Simulation summary

With r2SCAN, we obtain for a neutral vacant Sb site (Va_Sb) in Mg6GaSb [Pmm2] (32-atom supercell, elemental reference states) a defect formation energy of 1.25 eV. Calculations on a neutral vacant Hf site (Va_Hf) in Hf2Ta3C5 [Immm] (30-atom supercell, elemental reference states) with PBE (remark: doubtful: it includes the strain energy of another functional's geometry) yield a defect formation energy of 6.41 eV.